unsupported 8-cation-layer (011) slab cleaved from ferroelectric o-ZrO2 (Pca21), c is the polar axis, positive surface N-doped and negative surface F-doped, each on 1 of its O sites per 38 Å² cell by HSE06 on r²SCAN+rVV10 geometries (remark: not checked against measurements; rough, as the bare film leaves this phase) -> energy change from the bare film (per pair of charges put on the faces, taking up HF and NH3 and giving off H2O, negative if favorable) 1.983 eV
a free-standing (011) film of 8 cation layers cut from polar orthorhombic (Pca21) Hf0.5Zr0.5O2, polar axis c, Hf and Zr in alternate planes, with 1 × (F⁻ added on the positive face and O replaced by F on the negative face) per 37 Å² cell by one-shot HSE06 on r²SCAN+rVV10 orbitals and geometries (remark: not checked against measurements; rough, as the bare film leaves this phase) -> energy change from the bare film (per pair of charges put on the faces, taking up HF and giving off H2O, negative if favorable) -1.831 eV
free-standing (110) slab of tetragonal (P42/nmc) HfO2 with 6 cation layers, Miller indices referred to a 3.6 × 3.6 × 5.2 Å cell, 1 HF adsorbed per 26 Å² surface cell on each side by r²SCAN+rVV10 (remark: not checked against measurements; it may have no barrier to the lower form; the bare film was held to its symmetry; only metastable) -> energy change from the bare film (per HF taken up, negative if favorable) -2.585 eV